Simulation summary

According to MS0, the (112̄0) face of magnesium mercury zinc telluride (MgHg₂Zn₂Te₅) (R3m) (6.7 Å thick) has a theoretical band-gap energy of 1.47 eV.

According to HSE, La₄AsPSe₂ (C2) has a theoretical band-gap energy of 0.00 eV.

At the HSE level, the (1 0 0) face of lead tin telluride (Pb₄SnTe₅) (I4/mmm) (9.1 Å thick) shows a theoretical band-gap energy of 1.10 eV. In experiments on Pb0.8Sn0.2Te (alloy, Fm-3m), the band gap is 0.21 eV (300 K, p-type, electrolyte contact, near-surface region, capacitance-voltage extrapolation).

At the PBEsol+DMFT level, the (112̄0) face of palladium gallium oxide (PdGaO₂) (R3̄m) (8.8 Å thick) shows a theoretical band-gap energy of 0.00 eV.

At the r2SCAN-L level, monoclinic sodium hexafluoroscandate shows a theoretical band-gap energy of 7.31 eV.

According to HSE, the (1 0 1) face of lanthanum nickel silicide (LaNi₄Si₂) (I4/mcm) (5.1 Å thick) has a theoretical band-gap energy of 0.00 eV.

At the HSE level, CsTl₂H₃F₆ (C2/m) shows a theoretical band-gap energy of 5.36 eV.

According to HSE03, a (0 1 0)-oriented Pd₅NiGeSi₂ surface (Amm2) (16.9 Å thick) has a theoretical band-gap energy of 0.00 eV.

At the HSE level, the (112̄0) face of hafnium zirconium niobium nitride (HfZr₂NbN₄) (R3̄m) (4.8 Å thick) shows a theoretical band-gap energy of 0.00 eV.

According to HSE, a film with its surfaces parallel to the (110) planes of cadmium(II) oxide (approximately 11 Å thick) has a theoretical band-gap energy of 1.28 eV.

According to GGA-PBEsol, a film with its surfaces parallel to the (101̄0) planes of intermetallic Ca₃Mg₃In₂Ga (thickness ≈ 14 Å, indices referred to the ordered cell) has a theoretical band-gap energy of 0.00 eV.

At the GGA-PBEsol level, the (1 1 0) face of magnesium zinc telluride (MgZnTe₂) (I4̄2d) (11.1 Å thick) shows a theoretical band-gap energy of 2.06 eV.